Within PET-OMAD-S (machine-learned potential), orthorhombic Ti₃AlB₄ (Pmmm) (remark: without LO-TO splitting) is found to have an ω_max(Γ) of 857 cm^-1.